According to WC, AlGaSeSTe (Cc) has a mean atomic volume of 26.6 Å3/atom.
According to r2SCAN+D3(BJ), Sb₆Se₂Te₇ (Cm, No. 8) has a mean atomic volume of 31.5 Å3/atom.
According to r2SCAN+rVV10, Ti₃Sn intermetallic (Cmcm, No. 63) has a mean atomic volume of 17.6 Å3/atom.
At the SevenNet-0 (machine-learned potential) level, SrPd₂In intermetallic (R3̄m, No. 166) shows a mean atomic volume of 24.4 Å3/atom.
According to DFT-r2SCAN, Pd₈Ga₂Ge (palladium gallium germanide) (Immm, No. 71) has a mean atomic volume of 15.0 Å3/atom.
At the PET-OMAD-S (machine-learned potential) level, Y₅PdCu₄ intermetallic (P4/mmm, No. 123) shows a mean atomic volume of 20.2 Å3/atom.
According to DFT-HSE06, Ca₄Zn₃Cu₃Al₂ intermetallic (Pm, No. 6) has a mean atomic volume of 19.8 Å3/atom.
At the DFT-r2SCAN level, Cs2BaSrTe2F2 (P4mm) shows a mean atomic volume of 33.2 Å3/atom.
According to EAM (force field), Fe5Ni7 (Cmmm) has a mean atomic volume of 11.2 Å3/atom.
According to PET-OMat-S (machine-learned potential), Ag₂HgGeSTe₃ (Cm, No. 8) has a mean atomic volume of 31.1 Å3/atom.
According to r2SCAN+D3(BJ), BSe (Fmm2, No. 42) has a mean atomic volume of 16.4 Å3/atom.
At the DFT-r2SCAN level, Fe₂PtPdSiGe (P4mm, No. 99) shows a mean atomic volume of 13.6 Å3/atom.
According to DFT-r2SCAN, ScNbPt₂Sn₂ intermetallic (Pmn2₁, No. 31) has a mean atomic volume of 20.8 Å3/atom.
According to MACE-MPA-0 (machine-learned potential), Li₁₂Ta₃BiO₁₆ (lithium tantalum bismuth oxide) (R3m, No. 160) has a mean atomic volume of 10.0 Å3/atom.
According to DFT-PBEsol, Mg2Cd3Te5 (I-4m2) has a mean atomic volume of 33.9 Å3/atom.
According to DFT-r2SCAN, CoNiAgAl₃ intermetallic (I4/mmm, No. 139) has a mean atomic volume of 13.1 Å3/atom.
At the PET-MAD-S 1.6 (machine-learned potential) level, BaAg2Ga3 (P6/mmm) shows a mean atomic volume of 21.5 Å3/atom.
At the optB86b-vdW level, Pd3Cd (P63/mmc) shows a mean atomic volume of 15.9 Å3/atom.
At the DFT-HSE06 level, Mg₃SnSTe₃ (Cm, No. 8) shows a mean atomic volume of 25.6 Å3/atom.
According to DFT-r2SCAN, chalcopyrite CuBS₂ has a mean atomic volume of 14.0 Å3/atom.
According to DFT-PBEsol, Zr₃ZnIn₂ intermetallic (P4/mmm, No. 123) has a mean atomic volume of 20.0 Å3/atom.
At the MACE-MPA-0 (machine-learned potential) level, Mg₂RhNiSb₂ (magnesium rhodium nickel antimonide) (Ibam, No. 72) shows a mean atomic volume of 19.4 Å3/atom.
At the HISS+SOC level, La₂Ir₂Al₃ intermetallic (C2/m, No. 12) shows a mean atomic volume of 20.8 Å3/atom.
According to DFT-r2SCAN, Ti₂Ir intermetallic (I4/mmm, No. 139) has a mean atomic volume of 15.3 Å3/atom.